Relaxed structures from a DFT study of the etch step (*O)3SiF + HF(g) + HF(g) → (*O)2SiF2 + *OH + HF(g) (HF breaking the Si-O back bond, with a second HF as the proton's relay) on α-cristobalite SiO2(101) with 4.9 single silanols per nm²

They can include metastable forms and reference structures, such as a clean host or a free molecule. Learned potentials proposed many of the starting structures, and made any amorphous part.

A slab (F3H17O63Si32), relaxed in r2SCAN+rVV10 with the first 40 atoms held:
115
Lattice="12.8567 0 0 -2.0524 12.6918 0 0 0 25" pbc="T T F"
H 7.08 2.814 6
H 3.353 5.987 6
H -0.375 9.16 6
H 8.755 12.333 6
H 1.73 0.184 6.474
H 10.859 3.357 6.474
H 7.132 6.53 6.474
H 3.405 9.703 6.474
O 5.86 1.102 7.332
O 2.133 4.275 7.332
O 11.262 7.448 7.332
O 7.535 10.621 7.332
Si 6.589 2.542 7.355
Si 2.862 5.715 7.355
Si -0.866 8.888 7.355
Si 8.264 12.061 7.355
Si 2.254 0.295 7.843
O 9.267 0.518 7.774
Si 11.383 3.467 7.843
O 5.539 3.691 7.774
Si 7.656 6.64 7.843
O 1.812 6.864 7.774
Si 3.929 9.813 7.843
O 10.941 10.037 7.774
O 0 2.816 7.898
O 9.129 5.989 7.898
O 5.402 9.162 7.898
O 1.675 12.335 7.898
Si 5.232 0.017 8.345
O 2.383 1.84 8.29
Si 1.505 3.19 8.345
O 11.512 5.013 8.29
Si 10.634 6.363 8.345
O 7.785 8.186 8.29
Si 6.907 9.536 8.345
O 4.058 11.358 8.29
O 7.806 2.577 8.414
O 4.078 5.75 8.414
O 0.351 8.923 8.414
O 9.481 12.096 8.414
Si 1.642 8.062 8.847
Si 10.78 11.238 8.848
Si 9.108 1.723 8.85
O 10.409 2.677 8.863
Si 5.377 4.894 8.86
O 6.681 5.848 8.862
O 2.953 9.011 8.867
O -0.774 12.192 8.864
O 5.265 0.635 9.835
O 1.541 3.836 9.821
O 10.695 7.013 9.814
O 6.907 10.12 9.859
O 1.369 7.463 10.318
O 10.566 10.667 10.342
O 8.939 1.164 10.356
O 5.199 4.354 10.375
O 0.147 2.121 11.221
O 9.214 5.332 11.176
Si 10.017 6.735 11.238
Si 4.619 0.377 11.29
Si 0.893 3.558 11.266
Si 6.288 9.89 11.333
O 1.786 11.655 11.273
O 5.471 8.496 11.365
O 3.601 1.584 11.628
O -0.159 4.731 11.619
O 8.999 7.942 11.568
O 5.312 11.123 11.7
Si 1.899 7.63 11.834
Si 9.449 1.39 11.879
Si 5.672 4.534 11.918
O 3.364 6.966 11.938
Si -1.747 10.846 11.857
O -0.285 10.2 12.013
O 10.914 0.766 12.112
O 7.16 3.948 12.132
O 2.075 9.185 12.224
O 9.554 2.955 12.265
Si 8.708 4.325 12.349
O -1.628 12.402 12.268
O 5.794 0.408 12.404
Si 12.47 1.101 12.369
O 2.058 3.589 12.386
O 5.751 6.087 12.371
O 11.154 6.734 12.384
Si 4.837 7.419 12.401
O 7.471 9.873 12.446
Si 1.251 10.571 12.362
Si 8.827 9.049 12.728
O 8.398 0.625 12.836
Si 3.367 2.716 12.764
O 4.648 3.698 12.849
Si -0.389 5.863 12.756
O 0.883 6.856 12.827
O 10.073 10.061 12.823
Si 5.096 12.308 12.774
O -0.165 1.795 13.825
O 8.95 5.076 13.781
O 1.456 11.211 13.831
O 4.71 8.064 13.887
H 8.849 7.292 14.131
H 0.73 1.733 14.187
O 2.995 2.014 14.183
H 9.834 4.968 14.162
O -0.76 5.159 14.174
O 8.66 8.244 14.157
F 4.923 11.683 14.206
H 3.45 1.201 14.423
H -0.37 4.298 14.364
H 5.474 8.175 14.499
H 1.928 10.632 14.458
H 3.518 8.848 14.634
H 7.468 8.432 15.086
F 2.839 9.289 15.146
F 6.632 8.469 15.573
